DFT results

crystal; space group; system; method; remark; result; experimental value
SO2F2; Fmm2, no. 42; (010)-oriented surface; r2SCAN+rVV10; -; valence band maximum below the vacuum level 8.88 eV; -
LiLaO2; P2_1/c, no. 14; -; r²SCAN; -; net spin moment 0.00 μ_B/atom; -
hexagonal HoGaO3; P6_3cm, no. 185; -; HSE06; 4f levels left out; calculated VBM–CBM gap 4.72 eV; -
Tb2CdTe4; Fd-3m, no. 227; -; the study of doping limits (r2SCAN, against HSE06's band edges); -; "p-type Fermi level limit above E_v -0.06 eV; n-type doping limit (E_CBM − E_F) -0.89 eV"; -
AlAsS3; C2/m; -; HSE06; -; "calculated direct band gap 2.01 eV; calculated E_g (with SOC) 1.98 eV"; -
Li12Fe16SiO32; P-43m; -; r2SCAN+U; -; "maximum atomic magnetic moment μ_max 4.01 μB; magnetic polarization J 0.80 T; min(E_non-FM) − E_FM -8 meV per magnetic atom"; -
pyrochlore Ho2Sn2O7; -; -; r2SCAN+rVV10; -; CBM effective mass 0.36 m_0; -
CaCN2; R-3m, no. 166; -; HSE06; -; calculated VBM–CBM gap 4.77 eV; -
TiAl2; C2/m, no. 12; -; PBEsol; -; "density 3.61 g/cm³; energy relative to competing phases 25 meV per atom; density of states at the Fermi level 0.43 per eV per atom"; TiAl2 (I41/amd): density 3.512 g/cm³ (X-ray density)
As2TeS2; P21/c; (010) surface; r2SCAN+rVV10; -; surface formation energy 0.17 J m-2; -
CaMgSiS4; Pnma, no. 62; -; an estimate of Ce³⁺'s light (r2SCAN+U ΔSCF and a learned potential's force constants, scaled to measurement); -; predicted energy of the 5d–4f luminescence of Ce³⁺ 2.55 eV; -
Ir3Si; I4/mcm; (101) surface; r²SCAN; -; surface formation energy 2.46 J m-2; -